Computed values

Ta(CH$_{3}$)(NH$_{2}$)Cl$_{2}$/ε-TaN(10$\bar{1}$1) (N-terminated surface) by optB88-vdW//rev-vdW-DF2 (remark: the same calculation in rev-vdW-DF2 missed its lab check; some starts fell apart, so it may be short-lived) → formation energy (against Ta(s), CH4(g), HCl(g), NH3(g) and H2(g)) -5.38 eV
clean TiN(100), reaction [C2H3O2]* + MoO2Cl2 → Cl* + [C2H3O2]MoO2Cl* at a full inhibitor layer of acetic acid (bound by AcOH → C2H3O2* + ½ H2; 5.6 per nm²), 1.78 nm² of surface per supercell by rev-vdW-DF2//r²SCAN+rVV10 (remark: not checked against measurements; in the adsorbed product the ligand only bridges to the surface) → reaction energy (from the separated reactants to the adsorbed products) 0.20 eV
gaseous CF3NF2, name: pentafluoromethylamine by ωB97X-D3(BJ) → zero-point energy 0.666 eV, lowest harmonic wavenumber 104 cm-1, highest harmonic wavenumber 1310 cm-1
SnF$_{4}$ (001) surface, reaction Sn* + F* + HCOOH(g) → Sn(HCOO)* + HF(g) at a top Sn atom (originally bonded to 6 F), periodic surface cell, 1.65 nm² in area by HSE06-D3(BJ)//r²SCAN+rVV10 (remark: not checked against measurements) → reaction energy of the ligand's uptake 0.12 eV
fluorine substituting for oxygen in amorphous InGaZnO$_{4}$ with a low density of 5.53 g/cm³, at E$_{F}$ = E$_{CBM}$, against ½F$_{2}$ and ½O$_{2}$ by HSE (remark: a learned potential made the glass; not checked against measurements; some of its traps are shallow in r2SCAN, and may ionise in a larger cell) → standard deviation over sites of the formation energy (charge -1) 0.51 eV
4H-carborundum (P6$_{3}$mc), Au dopant on a Si site (Au$_{Si}$), Si_h site, net magnetic moment 2 μB when the charge is -1 and 1 μB when it is -2 by r²SCAN (remark: this method missed its lab check) → transition level above valence band (-1/-2) 1.82 eV, transition level below conduction band (-1/-2) 0.78 eV
clean α-Al$_{2}$O$_{3}$(0001) surface, C atom (bonded to 3 H and N; one of 8 alike) of intact adsorbed Zr(NMe2)4, areal coverage of 0.73 per square nanometer by r²SCAN on r²SCAN+rVV10 geometries → Bader charge of C (ground state) 0.37 e, Bader charge of C (with the core hole, counting its charge) -0.75 e, adsorbate's gain of Bader electrons with the core hole (which overstates the charge transfer) 0.16, range of the initial-state C 1s shifts over the like atoms (highest less lowest) 0.16 eV
C (Fd-3m), Er on C's site, with the pure elements as reservoirs by rev-vdW-DF2 with HSE06 band edges (remark: not converged with the cell's size; the guest's 4f shell is frozen; not checked against measurements) → formation energy with Fermi level in mid gap 15.59 eV, most stable charge with Fermi level in mid gap -1 e
peroxide defect formed by hole self-trapping (charge state +2) in amorphous In-Ga-Zn-O (In:Ga:Zn = 4:2:3), on atoms within a few Å of an O site at the VBM, initially bonded to Zn (1.91 Å), In (2.11 Å) and In (2.12 Å), E$_{F}$ at the CBM, relative to the pristine film by r²SCAN (remark: a learned potential made the glass; not checked against measurements, and a related check on crystals missed; one site in one model; the holes would rather be in the valence band) → formation energy (charge +2) 2.54 eV
regular Ge-O bond near the interface of GeO2 on Ge(001), 1.4 Å into the amorphous GeO2 from interface 1, total charge 0, reaction: Ge-O + HF → Ge-F + H-O by r²SCAN+rVV10 (remark: one path at one site in one model; may include a change elsewhere in the stack; the bonds that change differ from those named; not checked against measurements) → energy of the final state relative to the neutral site alone and HF in the gas -0.53 eV
ZrO$_{2}$ in the polar orthorhombic Pca2_1 phase, polar-phase (111) in-plane lattice, ε$_{∥}$ = +2%, this phase in its lowest-energy epitaxial orientation by r²SCAN+rVV10 → effective coordination number of Zr 6.6, mean bond length of Zr 2.155 Å, effective coordination number of O 3.4, mean bond length of O 2.154 Å
ZnCl$_{2}$⁻ formation by DEA to ZnCl$_{2}$(py) with loss of pyridine in the gas phase, py: pyridine by PBE0-D3(BJ)//ωB97X-D3(BJ) (remark: not checked against measurements) → thermochemical threshold energy at 0 K -0.03 eV
oxygen vacancy complexed with 2 F in the vicinity of the interface of amorphous Al$_{2}$O$_{3}$ with bixbyite-type In$_{2}$O$_{3}$(001), at a depth of 1.2 Å in amorphous Al$_{2}$O$_{3}$ from interface 1 by HSE (remark: one site in one model; a lower structure may be missing; not checked against measurements) → binding energy (positive if bound) relative to 2 separate atoms of interstitial F 5.2 Å into the amorphous Al2O3 (Fermi level at the VBM of bixbyite In2O3) -0.97 eV, binding energy (positive if bound) relative to 2 separate atoms of interstitial F 5.2 Å into the amorphous Al2O3 (Fermi level at mid-gap of bixbyite In2O3) 1.73 eV, binding energy (positive if bound) relative to 2 separate atoms of interstitial F 5.2 Å into the amorphous Al2O3 (Fermi level at the CBM of bixbyite In2O3) 1.73 eV
gaseous InHMe, name: hydrido(methyl)indium by ωB97X-D3(BJ) → In-H distance (center to ligand) 1.760 Å, In-C distance 2.175 Å, C-In-H angle 119 degrees
the reaction SiCl3F* → SiCl2F* + Cl* on Si-terminated C54-TiSi2(111) by rev-vdW-DF2 (remark: not checked against measurements) → reaction energy (each species adsorbed separately) -0.62 eV
gas-phase reaction GeF(OH)3 → GeF(OH)2 + OH by r²SCAN-D4//PBE0-D3(BJ) (remark: not checked against measurements) → bond dissociation enthalpy at 298 K 413.6 kJ/mol